Calculated properties

clean (110) surface of tungsten, F atom (bonded to 3 W of the surface) of reacted HF (split into F (on W) and H (on W)), coverage = 0.88/nm2 | r2SCAN+rVV10 (remark: other products may be lower) | minimum adsorbate–substrate bond length d(F–W) 2.11 Å | max. F-W bond length (adsorbate-substrate) 2.32 Å | height z (z = 0 at the top heavy atom of the adsorbate-free surface) 1.5 Å